Computed values

At the HSE06 level, Au_Al in sapphire (aluminum(III) oxide) (charge -1, spin 1/2, about C1 symmetry, nucleus: Al with 6 O at 1.84 to 2.01 Å, 2.86 Å from the atom with the most spin) shows a quadrupole coupling eQVzz/h of ²⁷Al of 1.82 MHz, a field-gradient asymmetry η of 0.83, a net spin on the atom (in its Voronoi cell) of -0.002 electrons, a net s spin on the atom (in its PAW sphere) of -0.001 electrons, a net p spin on the atom (in its PAW sphere) of -0.001 electrons and a net d spin on the atom (in its PAW sphere) of -0.001 electrons. According to HSE06, Hf_Al-Hf_Al in 2H-aluminium nitride (charge -1, spin 1/2, about Cs symmetry, nucleus: Al with 4 N at 1.85 to 1.91 Å, 3.34 Å from the atom with the most spin, mean of 2 alike) (remark: the sign means little, as η is near 1) has a quadrupole coupling eQVzz/h of ²⁷Al of -3.17 MHz and a field-gradient asymmetry η of 0.95.